DFT results

formula & space group & functional & highest polar longitudinal frequency [cm-1] \\
\hline
Sr5CaS6 & C2/m & r2SCAN and r2SCAN+rVV10 & 304 \\